Computed values

| crystal | symmetry | method | remark | result | measured |
|---|---|---|---|---|---|
| akimotoite (MgSiO3) | R-3 | hybrid DFT (HSE06) | - | calculated lowest direct bandgap 8.30 eV; density 3.82 g/cm³; ΔE vs. competing phases 108 meV per atom | density 3.8 g/cm³ (akimotoite); MgSiO3 (enstatite, Pbca): band gap 8.8 eV (300 K, normal-incidence specular reflectance) |
| MoSi2-type FeAl₂ | I4/mmm, #139 | DFT (r2SCAN) | - | density 4.81 g/cm³; E_coh 4.21 eV per atom; DOS at the Fermi level 0.01 per eV per atom | - |
| Mo₃Zn₂C | P4₁32, #213 | DFT (r2SCAN) | - | root-mean-square band velocity at E_F 1.96 10⁵ m/s | - |
| Li₂PtP | F-43m, #216 | DFT (PBEsol) | - | density 8.16 g/cm³; DOS at the Fermi level 0.31 per eV per atom | - |
| ZrPdSn | F-43m | hybrid DFT (HSE06) | - | calculated lowest direct bandgap 1.46 eV | - |
| Tl3InCl4 | R-3m | DD-RSH-CAM with spin-orbit coupling | - | calculated DD-RSH-CAM direct–fundamental gap difference E_g,dir − E_g 0.16 eV | - |
| Li₅NCl₂ | R-3m, #166 | DFT (r2SCAN) | without LO-TO splitting | highest optical phonon frequency at Γ 660 cm^-1 | - |
| Cs2(NO2)Cl | Pmm2 | DD-RSH-CAM with spin-orbit coupling | - | calculated DD-RSH-CAM direct–fundamental gap difference E_g,dir − E_g 0.00 eV | - |
| GaAlSe₃ | Cmc2₁, #36 | HSE06+D3 | - | magnetic moment 0.0 μB/atom | - |
| LiCa₃NbN₄ | C2/c, #15 | DFT (r2SCAN) | - | calculated Kane parameter E_p for the transition across the lowest direct bandgap 0.02 eV | - |
| InGeTe₃ | R-3, #148 | HSE06+D3 | - | magnetic moment 0.0 μB/atom | - |
| K₂MgH₄ | I4/mmm, #139 | r²SCAN+rVV10 | - | ΔE_f -0.4 eV per atom | - |